DFT results

LDA run on Sc2InGaN4 [Cmmm, No. 65] finished: enthalpy of formation = -1.22 eV per atom
rSCAN run on Sc6BiSb [P-6m2, No. 187] (remark: doubtful: it includes the strain energy of another functional's geometry) finished: enthalpy of formation = -0.47 eV per atom